| compound | functional | remark | result |
|---|---|---|---|
| amorphous Si54Al46 oxide | r²SCAN+rVV10 | a learned potential made the glass | mass density (ρ) 2.588 g cm⁻³; Young's modulus (Y) 83.7 GPa; mean cation coordination number 4.15; mean bond length ⟨d⟩ 1.703 Å; E_form -3.02 eV atom⁻¹ |
| amorphous Si54C5N41 (ρ = 2.751 g/cm³) | r²SCAN+rVV10 | a learned potential made the glass | Young's modulus (Y) 207 GPa; mean bond length ⟨d⟩ 1.898 Å; E_form -0.635 eV atom⁻¹; pressure (−Tr(σ)/3) -4.3 GPa |
| amorphous Si52Ca36B12 oxynitride with 42% N | r²SCAN+rVV10 | a learned potential made the glass | mean bond length ⟨d⟩ 2.011 Å; E_form -2.29 eV atom⁻¹ |
| amorphous Ge50Si13Se37 | r²SCAN with HSE06's shift | a learned potential made the glass | RI at 1550 nm 3.789 |
| amorphous Si0.95Al0.05O1.802N0.115 | r2SCAN | a learned potential made the glass | E_form -2.771 eV atom⁻¹ |
| Fe74Sc14Si12 glass | r2SCAN | a learned potential made the glass | mass density (ρ) 6.319 g cm⁻³; average coordination number Z 12.3; mean bond length ⟨d⟩ 2.662 Å; E_form -0.0527 eV atom⁻¹ |
| amorphous Si0.49B0.37Al0.14O0.732N0.675 | r²SCAN with HSE06's shift | a learned potential made the glass | calculated Tauc gap energy E_T 5.01 eV; RI at 633 nm 1.753 |
| amorphous 57.5Ga2O3·42.5ZnO | r2SCAN | a learned potential made the glass | ε(0) 11.1 |
| amorphous 36.1In2O3·49ZnO·15MgO | r2SCAN | a learned potential made the glass | ε(0) 14.2 |
| amorphous 60TiO2·25Al2O3·15HfO2 | r²SCAN+rVV10 | a learned potential made the glass | mass density (ρ) 4.413 g cm⁻³; Young's modulus (Y) 135 GPa; mean cation coordination number 5.32; mean bond length ⟨d⟩ 1.918 Å; E_form -3.32 eV atom⁻¹ |
| amorphous 41.2La2O3·28.9Ta2O5·24.6HfO2·5.3Al2O3 | r2SCAN | a learned potential made the glass | ε(0) 20.8 |
| amorphous Al57Si43 oxynitride with 49% N | r²SCAN with HSE06's shift | a learned potential made the glass | calculated Tauc gap energy E_T 4.99 eV; RI at 633 nm 1.856 |
| amorphous Al60Sr16Ti16Hf8 oxide | r²SCAN with HSE06's shift | a learned potential made the glass | calculated Tauc gap energy E_T 4.63 eV; RI at 633 nm 1.815 |
| amorphous Ge23Sb12Se65 | r²SCAN+rVV10 | a learned potential made the glass | mass density (ρ) 4.432 g cm⁻³; Young's modulus (Y) 15.9 GPa; average coordination number Z 2.59; mean bond length ⟨d⟩ 2.450 Å; E_form -0.194 eV atom⁻¹ |
| amorphous 58TiO2·13.6Ta2O5·23.7GeO2·4.7Nb2O5 | r²SCAN with HSE06's shift | a learned potential made the glass | calculated Tauc gap energy E_T 4.36 eV; RI at 633 nm 2.118 |
| amorphous 50.4B2O3·49.6SiO2 | r2SCAN | a learned potential made the glass | ε(0) 3.38 |
| amorphous Al41Ti26Hf23Mg10 oxide | r²SCAN+rVV10 | a learned potential made the glass | mass density (ρ) 5.167 g cm⁻³; Young's modulus (Y) 149 GPa; mean cation coordination number 5.37; mean bond length ⟨d⟩ 1.949 Å; E_form -3.35 eV atom⁻¹ |
| amorphous 60.5ZnO·12.8Ga2O3·23.3SiO2·3.5In2O3 | r²SCAN with HSE06's shift | a learned potential made the glass | RI at 633 nm 1.836 |
| amorphous 84SnO2·6.1In2O3·4.4Ga2O3·5.5ZnO | r²SCAN with HSE06's shift | a learned potential made the glass | RI at 633 nm 2.063 |
| Co78Nb15P7 glass | r2SCAN | a learned potential made the glass | mass density (ρ) 8.660 g cm⁻³; average coordination number Z 12.4; mean bond length ⟨d⟩ 2.567 Å; E_form -0.00899 eV atom⁻¹ |
| amorphous La47Si38Hf15 oxynitride with 9% N | r²SCAN+rVV10 | a learned potential made the glass | mass density (ρ) 5.561 g cm⁻³; Young's modulus (Y) 88.7 GPa; mean cation coordination number 5.82; mean bond length ⟨d⟩ 2.231 Å; E_form -3.32 eV atom⁻¹ |
| amorphous As36Se57S7 | r2SCAN | a learned potential made the glass | ε(0) 10.2 |
| amorphous Hf54La32Ti14 oxide | r²SCAN+rVV10 | a learned potential made the glass | mass density (ρ) 7.452 g cm⁻³; Young's modulus (Y) 107 GPa; mean cation coordination number 6.31; mean bond length ⟨d⟩ 2.213 Å; E_form -3.71 eV atom⁻¹ |
| W79B21 glass | r2SCAN | a learned potential made the glass | mass density (ρ) 17.27 g cm⁻³; average coordination number Z 12.3; mean bond length ⟨d⟩ 2.742 Å; E_form 0.189 eV atom⁻¹ |